Calculated properties

Be2Hg2STe3 (Pmm2) by HSE12 -> calculated widest gap near the Fermi level 1.234 eV, calculated gap between filled and empty levels 1.234 eV